{"compound": "LaRh(010)/Li2S(111) contact", "method": "r²SCAN+rVV10 with HSE06 band edges", "remark": "this method failed a lab check: a barrier's change between two metals on one substrate", "electron barrier [eV]": 0.858, "hole barrier [eV]": 3.47}
{"compound": "LaOCl on MoSi2N4", "method": "r²SCAN+rVV10 with HSE06 band edges", "electron barrier from the lower sheet into the upper [eV]": 1.39}